Simulation summary

CdBi2 [P6/mmm], on the lattice of TlBi2 by DFT (PBE) → density of states within about 0.2 eV of the Fermi level 0.588 states/eV per atom, mean Fermi velocity 8.594 10⁵ m/s, Drude plasma energy (mean over directions) 7.070 eV, Drude plasma energy (in the basal plane) 6.401 eV, Drude plasma energy (along c) 8.247 eV, resistivity times mean free path, ρλ (mean over directions) 10.53 10⁻¹⁶ Ω m²
ordered Si2.5Ge0.5C2 [Imm2], (001) biaxial strain, ε_∥ = -2.25%, ε_⊥ = 0 by SCAN → density of states within about 0.2 eV of the Fermi level 0.083 states/eV per atom
Fe2Th [Fd-3m], P = 12 GPa by r2SCAN meta-GGA → density of states within about 0.2 eV of the Fermi level 1.032 states/eV per atom, spin polarisation near the Fermi level -49.17 %, largest spin moment on one atom 2.267 μB
InTlHg4Sr2 [R-3m] by WC → density of states within about 0.2 eV of the Fermi level 0.482 states/eV per atom
ordered W0.5Mo0.5 [R-3m] by r2SCAN meta-GGA → density of states within about 0.2 eV of the Fermi level 0.726 states/eV per atom
Hf2Ti2NbN5 [R3m], +1% biaxial strain in the (0001) plane by DFT (PBE) → density of states within about 0.2 eV of the Fermi level 0.375 states/eV per atom, energy relative to the unstrained cell 2.853 meV/atom, mean in-plane stress, positive in tension 4.391 GPa
Al2NaAs2 [R-3m], constrained to the NaSn2As2 lattice by rev-vdW-DF2 → density of states within about 0.2 eV of the Fermi level 0.287 states/eV per atom, Drude plasma energy (mean over directions) 2.923 eV, Drude plasma energy (in the basal plane) 3.191 eV, Drude plasma energy (along c) 2.296 eV, resistivity times mean free path, ρλ (mean over directions) 34.89 10⁻¹⁶ Ω m², resistivity times mean free path, ρλ (in the basal plane) 28.81 10⁻¹⁶ Ω m²
PbNi6Sb [P4/mmm] by DFT (PBEsol) → density of states within about 0.2 eV of the Fermi level 0.567 states/eV per atom
Hf2Rh [I4/mcm], +2% biaxial strain in the (100) plane, other dimensions held by DFT (PBEsol) → density of states within about 0.2 eV of the Fermi level 1.251 states/eV per atom, energy relative to the unstrained cell 11.55 meV/atom, mean in-plane stress, positive in tension 5.056 GPa
fluorite-type scandium dihydride [Fm-3m] by DFT (PBEsol) → density of states within about 0.2 eV of the Fermi level 0.233 states/eV per atom, mean Fermi velocity 5.660 10⁵ m/s, Drude plasma energy (mean over directions) 4.789 eV, resistivity times mean free path, ρλ (mean over directions) 12.41 10⁻¹⁶ Ω m²
3R-tantalum disulfide [R3m], relaxed from R3m polymorph 1 by DFT-LDA → density of states within about 0.2 eV of the Fermi level 0.744 states/eV per atom, mean Fermi velocity 2.774 10⁵ m/s
Co5Pd3 [C2/m], -1.5% uniaxial strain along [010] by vdW-DF-cx → density of states within about 0.2 eV of the Fermi level 1.021 states/eV per atom, spin polarisation near the Fermi level -73.60 %, largest spin moment on one atom 1.816 μB
InGa3P2Sb2 [R3m], on the lattice of InGa3As2Sb2 by DFT (PBE) → density of states within about 0.2 eV of the Fermi level 0.051 states/eV per atom
bcc calcium by WC → density of states within about 0.2 eV of the Fermi level 1.691 states/eV per atom, mean Fermi velocity 2.987 10⁵ m/s
indium [Fm-3m] by AM05 → density of states within about 0.2 eV of the Fermi level 0.485 states/eV per atom, mean Fermi velocity 13.68 10⁵ m/s
ordered TiSi0.5Ge0.5 [Pmmm] by DFT (PBE) → density of states within about 0.2 eV of the Fermi level 0.611 states/eV per atom
D023 hafnium trialuminide [I4/mmm], +0.75% biaxial strain parallel to (100) by vdW-DF-cx → density of states within about 0.2 eV of the Fermi level 0.285 states/eV per atom
SnCdAg2 [P3m1], -1.5% biaxial strain parallel to (10-10) by DFT (PBE) → density of states within about 0.2 eV of the Fermi level 0.314 states/eV per atom, mean Fermi velocity 9.278 10⁵ m/s, mean in-plane stress, positive in tension -0.603 GPa
Sr2NbTiO6 [P4/mmm], +1.6% uniaxial strain along [001], other dimensions held by DFT (PBE) → density of states within about 0.2 eV of the Fermi level 0.208 states/eV per atom, energy relative to the unstrained cell 2.892 meV/atom, uniaxial stress, positive in tension 4.731 GPa
Mo2Cr2CN3 [P3m1] by DFT (PBEsol) (remark: doubtful) → density of states within about 0.2 eV of the Fermi level 0.479 states/eV per atom
SnHfS4 [Cmmm], -1% biaxial strain parallel to (001) by DFT-LDA (remark: doubtful) → density of states within about 0.2 eV of the Fermi level 0.130 states/eV per atom
MoWO5 [I4mm] by vdW-DF-cx → density of states within about 0.2 eV of the Fermi level 0.400 states/eV per atom
V2Se5 [Cmmm] by DFT (PBE) (remark: doubtful) → density of states within about 0.2 eV of the Fermi level 0.470 states/eV per atom, spin polarisation near the Fermi level 2.53 %
Ti2HfN3 [P-3m1] by PBE+rVV10L → density of states within about 0.2 eV of the Fermi level 0.358 states/eV per atom